Simulation summary

formula & symmetry & theory & theoretical least direct gap by G0W0 with spin-orbit coupling [eV] & theoretical excess of the least direct gap over the band gap by G0W0 with spin-orbit coupling [eV] \\
\hline
Tl$_{2}$PbZrSe$_{4}$ & C2/c & G0W0@r2SCAN (with r2SCAN's spin-orbit coupling added) & 1.90 & 0.75 \\